First-principles data

Within OFR2, Pb₂AlBiO₆ (space group I4/m) is found to have an electron band mass of 1.37 m0.